Computed values

1. wurtzite aluminum arsenide (21-30): r2SCAN surface energy 0.8 J/m²
2. orthorhombic silver nickelate (AgNiO2) (Pmmn, No. 59), (101) facet: r2SCAN surface energy 1.1 J/m²
3. tetragonal Sr4O3(O2) (P4/mmm, No. 123), (112) facet: r2SCAN surface energy 0.8 J/m²
4. orthorhombic RbLiCuAlSnS5 (210) (P2221, No. 17): r2SCAN surface energy 0.5 J/m²